DFT results

formula; space group; case; method; remark; result
single Ir adatom on bare rutile TiO2(110); -; no reaction with the surface; PBEsol; "the same calculation in r2SCAN+rVV10 missed its lab check; depends on the slab's thickness"; binding energy relative to the free atom (positive = bound) 3.26 eV
the reaction CH3CHC* → CH2CHC* + H* on Ru(10-11); -; -; harmonic transition-state theory on rev-vdW-DF2; this method missed its lab check on barriers; "log10 of the forward rate constant in s⁻¹ at 200 °C 10.7; log10 of the forward rate constant in s⁻¹ at 300 °C 11.0; log10 of the forward rate constant in s⁻¹ at 400 °C 11.2; log10 of the reverse rate constant in s⁻¹ at 300 °C, per site at unit coverages 6.6"
bare W(110) surface; -; ordered monolayer of the thiol C8H18S (R-SH → RS* + ½ H2, R = octyl); optB88-vdW on rev-vdW-DF2 geometries; "not checked against measurements; a small difference, which magnifies errors"; "reaction energy ΔEr per molecule inserted into the monolayer (from 3.54 to 4.04 molecules/nm², negative if downhill) -3.4 eV; reaction energy ΔEr per molecule inserted into the monolayer (from 4.04 to 4.72 molecules/nm², negative if downhill) -3.0 eV"
gaseous triethoxoaluminium (Al(OEt)3); -; Al atom (bonded to 3 O), in the isolated-molecule limit; r2SCAN ΔSCF on r2SCAN+rVV10 geometries; its lab check passed, but lacked some of these elements; "XPS chemical shift of Al 2p3/2 vs. Al bonded to 3 Cl in AlCl3(g) -2.62 eV; Al 2p3/2 initial-state shift vs. Al bound to 3 Cl in AlCl3(g) -2.85 eV; final-state relaxation contribution to the Al 2p3/2 chemical shift from aluminum bonded to 3 chlorine atoms in the free AlCl3 molecule 0.23 eV"
gaseous Ni(iPr-amd); -; name: (N,N'-diisopropylacetamidinato)nickel; ωB97M-V//ωB97X-D3(BJ); -; ΔE for cation relaxation from the neutral equilibrium structure -0.19 eV
gas-phase reaction Mo(OiPr)5 → MoH(OiPr)4 + Me2CO; -; -; transition-state theory on ωB97M(2)//PBE0-D3(BJ); "not checked against measurements; the saddle lies below the separated products"; "log10 of the HPL rate constant k∞ in s⁻¹ at 200 °C -4.6; log10 of the HPL rate constant k∞ in s⁻¹ at 300 °C -1.5; log10 of the HPL rate constant k∞ in s⁻¹ at 400 °C 0.7"
amorphous SiO2 with 4.1 OH per nm²; -; "reaction [C2H3O2]* + Zr(NMe2)4 → NMe2* + [C2H3O2]Zr(NMe2)3 (Zr(NMe2)4 = tetrakis(dimethylamido)zirconium) at a full inhibitor layer of acetic acid (bound by AcOH + OH* → C2H3O2* + H2O; 3.4 per nm²), 1.45 nm² cell, gas at 10 Pa"; transition-state theory on HSE06-D3(BJ)//r2SCAN+rVV10; "not checked against measurements; from a constrained structure, not a true saddle; one patch of a glass that a learned potential made; the slab has a lower form; with estimated vibrations"; "kB T² d ln k/dT for the reaction from the adsorbed state at 250 °C 0.45 eV; log k (base 10, k in s⁻¹) for the surface reaction from the adsorbed state at 250 °C 8.8; log10 of the reverse rate constant in s⁻¹ at 250 °C 4.4; log10 of the probability of reaction per gas-surface collision at 250 °C -4.9"
NiSi; Pnma; free-standing 0.8 nm diameter [010] nanowire, 14 atoms per repeat, as Ni7Si7; r2SCAN; "this method missed its lab check on elements' work functions; partly reconstructed from the ideal cut; magnetic here, unlike the bulk, perhaps spuriously"; work function 4.56 eV
monoclinic ZrO2, space group P21/c, doped with gadolinium (6.25% of cation sites) and containing 1.56% compensating oxygen vacancies; -; in-plane lattice fixed to the polar phase's (001) plane at +3% biaxial strain, most stable orientation of this phase, one Zr30Gd2O63 special quasirandom structure; r2SCAN+rVV10; not checked against measurements; "direction-averaged clamped-strain static permittivity 19.9; out-of-plane static dielectric constant at constant strain, long and twofold axes lying in the film plane 21.6; mean electronic dielectric constant 4.78; smallest principal component of the clamped static dielectric tensor 17.2; intermediate principal value of the clamped static dielectric tensor 20.8; maximum principal value of the clamped static dielectric tensor (constant strain) 21.7"
Rh(100) + 13.9 O/nm² (adsorbed on the bare surface); -; reaction O(g) → O(surface), 1.15 nm² surface cell; rev-vdW-DF2//r2SCAN+rVV10; "r2SCAN+rVV10 missed its lab check; a rebuilt layer, which a real surface needn't reach"; cumulative average reaction energy up to this coverage, starting from zero -4.76 eV
Lu3Cu4Ge4; Immm; relaxed using the r2SCAN functional, a the shortest axis and c the longest; HSE06 + Boltzmann transport with a constant mean free path; "the same calculation in r2SCAN missed its lab check; a component's sign depends on the scattering that is assumed; so anisotropic that a polycrystal's value can lie far from the mean"; "weak-field ordinary Hall coefficient at 295 K with the magnetic field along the a axis 5.32 ×10⁻¹⁰ m³/C; low-field Hall coefficient R0 for H ∥ b at T = 295 K 7.24 ×10⁻¹⁰ m³/C; ordinary weak-field Hall coefficient at 295 K with the field along the c axis (negative for electron-like carriers) 11.1 ×10⁻¹⁰ m³/C; direction-averaged ordinary low-field Hall coefficient RH at 295 K (negative for electrons) 7.89 ×10⁻¹⁰ m³/C"
thermal ALD, film: NiSi2, starting surface: NiSi2(111), Si-terminated, pulse sequence: Ni(PF3)4, SiH2I2; -; doses: 10 Pa for 2 s then 100 Pa for 10 s, with 5 s purges; a mean-field microkinetic model on RPBE//rev-vdW-DF2 (worse than guessing on published processes); "this model missed its lab check; no growth of NiSi2; that may be false, as this functional puts deposition too far uphill"; "net Ni GPC at 400 °C 0.00 atoms/nm²; net Si GPC at 400 °C 0.00 atoms/nm²"
acetylacetone (enol) adsorbed on bare monoclinic ZrO2(-111); -; molecularly adsorbed at 0.75 per nm²; r2SCAN+rVV10; at best metastable, as a reacted form is lower in r2SCAN+rVV10; "E_def,surf 1.49 eV; adsorbate preparation energy 2.54 eV; interaction energy of adsorbate and substrate frozen in their adsorbed geometries -5.73 eV; nonlocal correlation contribution to the adsorption energy (dispersion) -0.53 eV"
amorphous phase of InGaZnO4 (3 K/ps quench); -; "O atom (bonded to 2 In, 1 Ga and 1 Zn; 2.63 Å from the defect) at an O vacancy (charge +2; the missing O was bonded to 1 In, 1 Ga and 2 Zn; nearest metals Ga at 1.9 Å, In at 2.1 Å, Zn at 2.5 Å, Zn at 2.5 Å and In at 3.7 Å)"; r2SCAN; "such values missed their lab check; a learned potential made the glass; the sign means little, as η is near 1"; "C_Q(¹⁷O) 3.40 MHz; electric field gradient asymmetry parameter 0.98"
TiAl3 (titanium trialuminide); I4/mmm; copper diffusing by the vacancy mechanism, Al sublattice, paired with V_Al, rich limits at the elemental references or the onset of spontaneous vacancy formation, other compounds not considered; RPBE on r2SCAN geometries; "the same calculation in r2SCAN missed its lab check; diffusion in real samples may be far faster"; "activation energy for diffusion including vacancy formation in the titanium-rich limit 2.76 eV; activation energy for diffusion including vacancy formation in the aluminum-rich limit 3.28 eV"
hydroxylated β-Ga2O3(010) at a terminal OH coverage of 5.8 nm⁻² and a bridging OH coverage of 5.8 nm⁻²; -; "surface O atom (bonded to 2 Ga, and to Hf of the adsorbate; 1.8 Å below the adsorbate-free surface's top heavy atom) beside the adsorbed product of the step O-H* + HfCl4 → O-HfCl3* + HCl, θ = 0.73 nm⁻²"; r2SCAN on r2SCAN+rVV10 geometries; the product may have lower forms; "ground-state Bader charge of O -1.28 e; final-state Bader charge of O, including the core-hole charge -0.78 e"
hydroxylated α-Al2O3(0001), with 5.1 terminal OH and 5.1 bridging OH per nm²; -; "band of the bend of OH bonded to three Al (the lower in wavenumber of 2 such; 7 modes per cell), 1.4 nm² cell"; PBEsol; not checked against measurements; out-of-plane IR intensity per cell 10 km/mol
the aqueous equilibrium [Al(H3SiO4)(H2O)5]²⁺ + H3SiO4⁻ ⇌ [Al(H3SiO4)2(H2O)4]⁺ + H2O; -; ligand, in any protonation state: silicate; PBE0-D3(BJ)/SMD//B3LYP-D4 with 12 explicit outer waters; "the same calculation in ωB97M-V/SMD missed its lab check; the method's mean absolute error on like measurements is 2.2 log units"; base-10 logarithm of the binding constant K at 25 °C 4.4
β-trisilicon tetranitride; -; point defect Ca_{Si}, in the q = -2 charge state; PBEsol (partly with r2SCAN force constants) + T-matrix; "not checked against measurements; the defect's scattering is probably a little low; a weak resonance can come from the cell's size; this method makes the pure crystal's conductivity far too high"; frequency of resonant phonon scattering 2.6 THz
gaseous TaH2; -; name: tantalum dihydride; r2SCAN-D4//ωB97X-D3(BJ); "the doublet is spin-contaminated, so the true gap may differ much; a ground state's spin is unsure"; relative electronic energy of the doublet state (quartet = 0) 0.18 eV
amorphous gallium zinc oxide with an atomic Ga:Zn ratio of 1:5; -; "O atom (neighbours Zn at 1.93 Å (which has 4 O), Zn at 1.95 Å (3 O), Ga at 1.96 Å (4 O), Zn at 1.97 Å (4 O); 2.86 Å from the defect) at an O vacancy (charge +2; the missing O was bonded to 4 Zn; nearest metals Zn at 2.4 Å, Zn at 2.5 Å, Zn at 2.5 Å, Zn at 2.7 Å and Zn at 3.6 Å)"; r2SCAN; "not checked against measurements; a learned potential made the glass; without the cell's charged background, about 0.2 eV higher per unit of positive charge; with the core hole its sign may differ"; "initial-state O 1s core-level binding energy shift relative to the O average in the defect-free film 0.98 eV; initial-state O 1s core-level shift (CLS) from the same atom's binding energy in the pristine structure 0.82 eV"
m-hafnium(IV) oxide; -; point defect Te_{O}, O site with 4 Hf ligands, mean bond length 2.20 Å, net spin moment 0 μB when the charge is +6 and 1 μB when it is +5; r2SCAN; "it has rearranged away from the named sites; one charge is never the lowest (negative U); an unsure charge correction; one vibration describes it poorly; the host also self-traps holes; such barriers missed their lab check, and real ones can be far lower"; "Eb,p (classical, CC diagram, q = +5 before capture) 0.24 eV; Marcus-theory energy barrier to hole capture, initial charge +5 0.18 eV"
H_i in a-In-Ga-O (In:Ga = 1:1); -; sample #3, 180 atoms; DD-PBE0; "a learned potential made the glass; the activation energy is too high, to judge by measurements"; minimax barrier for long-range diffusion starting at the lowest-energy site, charge state +1 1.52 eV
GaN (gallium mononitride); -; point defect Ga_{N}, charge 0, spin 1, about C3v symmetry, nucleus: Ga with 3 N at 1.92 to 1.94 Å and 1 Ga at 2.30 Å, 2.3 Å from the atom with the most spin, mean of 3 alike; HSE06; -; "CQ(⁶⁹Ga) 19.1 MHz; asymmetry parameter η 0.47; net unpaired spin inside the atomic Voronoi polyhedron 0.195 electrons; local s-channel spin population (PAW-sphere projection) 0.029 electrons; l = 1 component of the spin population in the atom's PAW sphere 0.100 electrons; d-projected spin magnetization within the atom's PAW sphere 0.020 electrons"
4H-carborundum; -; point defect V_{Si}, 4H polytype, charge -3, spin 1/2, on the quasi-cubic site of Si, about Cs symmetry, nucleus: Si with 4 C at 1.84 to 1.90 Å, 1.84 Å from the atom with the most spin; r2SCAN on HSE06 geometries; -; net unpaired spin inside the atomic Voronoi polyhedron 0.009 electrons
gaseous Cr(acac); -; name: (acetylacetonato)chromium; binary-encounter-Bethe (BEB) theory on Hartree-Fock orbitals with an ωB97M-V threshold; "not checked against measurements; Hartree-Fock's electronic state may differ from DFT's"; "total electron-impact ionization cross section at the peak 16.7 Å²; electron energy at the ionization cross section maximum 82 eV"
wurtzite-structure (B4) CoO(0001) with 5.7 bridging OH per nm², standing in for the native oxide of cobalt; -; "reaction [C2H3O2]* + HfCl4 → Cl* + [C2H3O2]HfCl3* at a full inhibitor layer of acetic acid (bound by AcOH + OH* → C2H3O2* + H2O; 5.7 per nm²), less one molecule per cell,, 1.40 nm² supercell"; HSE06-D3(BJ)//r2SCAN+rVV10; "not checked against measurements; other bonds change too"; reaction energy to the adsorbed products, relative to the separated reactants -1.97 eV
bare RuAl (110) substrate; -; O atom (bonded to H and Si, and to Ru of the surface) of intact adsorbed SiMe3(OH), θ = 1.00 nm⁻²; RPBE ΔSCF on r2SCAN+rVV10 geometries; its lab check passed, but had no case like this; O 1s core-level binding energy relative to EF (calibrated against one experimental peak) 532.61 eV
gas-phase reaction SiH2I2 + HF → SiHFI2 + H2; -; -; ωB97M-V//PBE0-D3(BJ); -; "ΔH(298 K) of reaction -118.6 kJ/mol; Gibbs free energy change of the reaction at 298 K and 1 bar -113 kJ/mol; Gibbs free energy change of the reaction at 500 K and 1 bar -110 kJ/mol; Gibbs free energy change of the reaction at 700 K and 1 bar -107 kJ/mol"
parallel-aligned WSe2 bilayer undergoing in-plane interlayer translation from AbA BcB to AbA CaC registry; -; at 0.5 GPa vertical pressure, sites listed from the bottom up, capitals for anions; optB86b-vdW; "not checked against measurements; sensitive to the choice of valence shells"; "FK-model line energy of a shear stacking boundary 1.029 eV/nm; EDW (tensile wall, FK model) 1.608 eV/nm; tensile soliton width (Frenkel-Kontorova model) 5.91 nm"
hydrolysis of the Si–C bond in Si(OH)3-CH2SiH3 (a cluster model of SiC or SiCO) by water in aqueous solution; -; 4 further explicit waters, in pure water, an alternative to the lowest path found, dissociative path; ωB97M-V/C-PCM//B3LYP-D4; "this method missed its lab check; rough, as a constrained structure stands in for a saddle"; overall free-energy barrier ΔG‡ (25 °C, largest climb from the reactants or any earlier minimum) 211.9 kJ/mol
the gas-phase reaction SiCl3(CH2CH2CH3) + Si(O)(OSiH3)3 → SiCl3(CH2CHCH3) + Si(OH)(OSiH3)3; -; "second reactant: a molecular model of a non-bridging oxygen, which is an Si-O radical; surface modeled: silica"; transition-state theory with Eckart tunneling on ωB97M-V//ωB97X-D3(BJ); "not checked against measurements; a lower saddle may exist; overstated, as the saddle lies below the reactants"; "log10 P_rxn (per collision, T = 100 °C, high-pressure limit) -5.3; log10 P_rxn (per collision, T = 200 °C, high-pressure limit) -5.9; log10 P_rxn (per collision, T = 300 °C, high-pressure limit) -6.2; log10 P_rxn (per collision, T = 400 °C, high-pressure limit) -6.5"